Compound	Symmetry	Functional	Formation energy [eV/atom]
Cd4HgSe5	R3m	MACE-MPA-0+D3(BJ) (machine-learned potential)	-0.50